Computed values

At the LDA (SIESTA, unrelaxed, minimal basis) level, a Σ5(310) grain boundary in Cu with S at interstitial site 1 and a vacancy at the loose site shows a grain boundary specific resistivity of 1.130 fΩ m².

According to LDA (SIESTA, on a learned potential's structure, single-ζ), a (10-14) grain boundary in Ru with its tight atom taken out has a grain boundary specific resistivity of 0.5896 fΩ m².

According to LDA (SIESTA, on a learned potential's structure, basis: double-ζ polarised, mesh ang: 28, transmission mesh ang: 130), a Σ13(510) grain boundary in Mo with S for its tight atom has a grain boundary specific resistivity of 0.9391 fΩ m².

According to LDA (SIESTA, on a learned potential's structure, single-ζ), a Ru (10-11) grain boundary with O at interstitial sites 2 and 3 in a 2-fold supercell has a grain boundary specific resistivity of 0.7181 fΩ m².

At the r2SCAN (CP2K, on a learned potential's structure) level, the Ru grain boundary on (10-12) with interstitial hole 1 occupied by S shows a grain boundary specific resistivity of 0.9688 fΩ m².

At the LDA (SIESTA, on a learned potential's structure, single-ζ) level, the Σ5(310) tilt GB of Cu shows a grain boundary specific resistivity of 0.1442 fΩ m².